First-principles data

crystal & theory & remark & neutral defect formation energy referenced to hcp Ti and bcc W [eV] \\
\hline
single Ti-for-W substitution in a freestanding 2H-WSe$_2$ monolayer strained in plane to ε$_{xx}$ = ε$_{yy}$ = −2% & r2SCAN+rVV10 & not checked against measurements & -0.68 \\